Computed values

ωB97X-D3(BJ) predicts that the formation of WO(SiHCl2)Cl3 from WOCl4 and SiHCl via gas-phase insertion has a Hirshfeld charge on W in the product of 0.57 e and a Hirshfeld charge on Si in the product of 0.21 e.